Compound, Symmetry, System, Method, Computed band-gap energy [eV]
ZnCdMgO3, P3m1, "-1.5% biaxial strain in the (0001) plane, other dimensions held", DFT-HSE06, 1.87
GaLuCaSi, Amm2, on the lattice of CaLaGaSi, DFT-HSE06, 0.00